{"formula": "ordered Hf0.25Zr0.5Ti0.25N", "sg": "No. 25", "case": "under biaxial strain of -1.5% in the (001) plane", "xc": "MACE-MPA-0 (machine-learned potential)", "strain energy Es [meV per atom]": 7.817, "mean biaxial stress (tension positive) [GPa]": -7.386}
{"formula": "beta-Ge3N4", "sg": "No. 176", "case": "under biaxial strain of +0.75% in the (0001) plane", "xc": "PBE", "remark": "doubtful: it includes the strain energy of another functional's geometry", "strain energy Es [meV per atom]": -5.413}
{"formula": "Ga3AlAs4", "sg": "Amm2", "case": "+6.75% shear strain between [100] and [010]", "xc": "MACE-MPA-0 (machine-learned potential)", "strain energy Es [meV per atom]": 6.774, "tangential stress [GPa]": 1.343}
{"formula": "Na3SbO4", "sg": "No. 218", "case": "under biaxial strain of +2% in the (111) plane", "xc": "PET-OMat-S (machine-learned potential)", "strain energy Es [meV per atom]": 1.649, "mean biaxial stress (tension positive) [GPa]": 0.895}
{"formula": "In3AlN4", "sg": "Pm", "case": "-1.5% uniaxial strain along [010]", "xc": "PBE", "strain energy Es [meV per atom]": 1.937, "uniaxial stress (tension positive) [GPa]": -2.693}
{"formula": "ordered Mg0.5Zn0.5GeO3", "sg": "No. 146", "case": "uniaxial strain ∥ [11-20]: +2.4%", "xc": "rigid-ion Morse (force field)", "strain energy Es [meV per atom]": 5.264, "uniaxial stress (tension positive) [GPa]": 7.085}
{"formula": "NbZrHf2O8", "sg": "No. 25", "case": "uniaxial strain ∥ [001]: +2.4%", "xc": "PBEsol", "strain energy Es [meV per atom]": 5.050, "uniaxial stress (tension positive) [GPa]": 6.472}
{"formula": "B2NP", "sg": "No. 156", "case": "uniaxial strain ∥ [1-100]: +1%, transverse dimensions constant", "xc": "PBEsol", "strain energy Es [meV per atom]": 1.190, "uniaxial stress (tension positive) [GPa]": 4.444}